r2SCAN gives a neutral Cd vacancy (site 1 of 3) in Cd3Zn5Se8 [Pmm2] (32-atom cell) a mean outward shift of the defect site's first shell of neighbours of -0.199 Å and a largest shift of a host atom of 0.236 Å.

r2SCAN predicts that a neutral In monovacancy (site 2 of 7) in In$_{7}$GaP$_{5}$As$_{3}$ [P3m1, No. 156] (supercell size: 48 atoms) has a mean outward shift of the defect site's first shell of neighbours of -0.344 Å and a largest shift of a host atom of 0.371 Å.

r2SCAN gives a neutral Zr-on-Ta antisite defect in ZrTaIr$_{2}$ [P4/mmm, No. 123] (supercell size: 32 atoms) a mean outward shift of the defect site's first shell of neighbours of 0.038 Å and a largest shift of a host atom of 0.065 Å.

r2SCAN predicts that a neutral O monovacancy (5-fold site) in Mg$_{6}$NiO$_{8}$ [Fm-3m, No. 225] (supercell size: 60 atoms) has a mean outward shift of the defect site's first shell of neighbours of 0.073 Å and a largest shift of a host atom of 0.231 Å.

r2SCAN gives a neutral Zn-on-Rh antisite (next to 4 Rh, 4 W and 4 Zn) in W2Rh3Zn [P4/mmm] (24-atom cell) a mean outward shift of the defect site's first shell of neighbours of 0.024 Å and a largest shift of a host atom of 0.038 Å.

r2SCAN+D3(BJ) predicts that a neutral Se-on-Te antisite defect in Zr$_{3}$SSe$_{4}$Te [P3m1, No. 156] (supercell size: 36 atoms) has a mean outward shift of the defect site's first shell of neighbours of -0.044 Å and a largest shift of a host atom of 0.045 Å.

r2SCAN gives a neutral Sb vacancy (next to 1 Al, 2 Ga and 1 In) in InGa4AlSb6 [P2] (24-atom cell) a mean outward shift of the defect site's first shell of neighbours of -0.226 Å and a largest shift of a host atom of 1.067 Å.

r2SCAN predicts that a neutral Ni vacancy in Ni2Si3 [P63/mmc] (40-atom cell) has a mean outward shift of the defect site's first shell of neighbours of -0.040 Å and a largest shift of a host atom of 0.245 Å.